{"compound": "Mn3Pt5", "space_group": "Cmmm", "method": "r²SCAN", "average Bader volume per Mn atom [Å^3]": 10.0, "average Bader volume per Pt atom [Å^3]": 17.7}
{"compound": "La3ScGa2", "space_group": "Ibam", "method": "r²SCAN", "d(log moment)/d(log volume)": 0.94, "B [GPa]": 45.2}
{"compound": "AgInF4", "space_group": "C2/c", "method": "r²SCAN", "average Bader volume per Ag atom [Å^3]": 19.5, "average Bader volume per In atom [Å^3]": 11.6, "average Bader volume per F atom [Å^3]": 13.8}
{"compound": "Y2Pd2Sn", "space_group": "Immm", "method": "r²SCAN", "ratio of absorption cross-section to particle volume for a small sphere suspended in water at wavelengths of 400 to 700 nm [μm²/μm³]": 21, "ratio of absorption cross-section to particle volume for a small sphere suspended in water at wavelengths of 700 to 1350 nm [μm²/μm³]": 4.7}